| crystal | space group | method | calculated energy band gap [eV] |
|---|---|---|---|
| Ni1 Se3 Ta1 | Ama2, #40 | HSE06 | 0.00 |
| Ca1 Cl1 H1 O1 | P6₃mc, #186 | HSE06 | 6.90 |
| Ba1 Be1 Cl4 | Pnna, #52 | HSE06 | 6.88 |
| Ag1 Li1 Pu2 S4 | P2/m, #10 | HSE06 | 1.71 |